First-principles data

Calculations on tetragonal PdV5W4 in #123 with r²SCAN yield an avg. Bader vol. (V) of 10.2 Å3, an avg. Bader vol. (W) of 18.7 Å3 and an avg. Bader vol. (Pd) of 18.8 Å3.
Calculations on trigonal ordered Hf0.25Ti0.75P in #156 with r²SCAN yield an avg. Bader vol. (Hf) of 12.9 Å3, an avg. Bader vol. (Ti) of 9.7 Å3 and an avg. Bader vol. (P) of 21.7 Å3.
Calculations on tetragonal InIrMg in #131 with r²SCAN yield an avg. Bader vol. (Mg) of 6.7 Å3, an avg. Bader vol. (Ir) of 30.1 Å3 and an avg. Bader vol. (In) of 24.5 Å3.
Calculations on tetragonal ordered ZnGe0.5Si0.5As2 in #82 with r²SCAN yield an avg. Bader vol. (Zn) of 15.8 Å3, an avg. Bader vol. (Ge) of 19.1 Å3, an avg. Bader vol. (Si) of 13.8 Å3 and an avg. Bader vol. (As) of 27.9 Å3.
With r²SCAN, we obtain for HfTi4Mn in C2/m an avg. Bader vol. (Hf) of 19.1 Å3, an avg. Bader vol. (Ti) of 14.4 Å3 and an avg. Bader vol. (Mn) of 23.0 Å3.
Calculations on orthorhombic B7NiY3 in #63 with r²SCAN yield an avg. Bader vol. (Y) of 13.8 Å3, an avg. Bader vol. (Ni) of 10.7 Å3 and an avg. Bader vol. (B) of 10.6 Å3.
Calculations on orthorhombic B2F8Mn in #62 with r2SCAN+U yield an avg. Bader vol. (Mn) of 10.0 Å3, an avg. Bader vol. (B) of 1.0 Å3 and an avg. Bader vol. (F) of 14.1 Å3.
Calculations on monoclinic C12H9CoO4 in #15 with r2SCAN+rVV10 yield an avg. Bader vol. (Co) of 9.7 Å3, an avg. Bader vol. (H) of 5.2 Å3, an avg. Bader vol. (C) of 9.1 Å3 and an avg. Bader vol. (O) of 17.5 Å3.
With r²SCAN, we obtain for tetragonal Ag4S4Te in #87 an avg. Bader vol. (Ag) of 22.2 Å3, an avg. Bader vol. (Te) of 28.3 Å3 and an avg. Bader vol. (S) of 24.2 Å3.
Calculations on cubic AlBaCu in #198 with r²SCAN yield an avg. Bader vol. (Ba) of 29.7 Å3, an avg. Bader vol. (Cu) of 30.2 Å3 and an avg. Bader vol. (Al) of 20.1 Å3.
Calculations on Y3Mg3AuAl2 in P-62m with r²SCAN yield an avg. Bader vol. (Y) of 18.5 Å3, an avg. Bader vol. (Mg) of 8.2 Å3, an avg. Bader vol. (Au) of 46.4 Å3 and an avg. Bader vol. (Al) of 41.6 Å3.
Calculations on tetragonal ordered RuGe0.2Si0.8 in #123 with r²SCAN yield an avg. Bader vol. (Ru) of 15.1 Å3, an avg. Bader vol. (Ge) of 11.7 Å3 and an avg. Bader vol. (Si) of 9.7 Å3.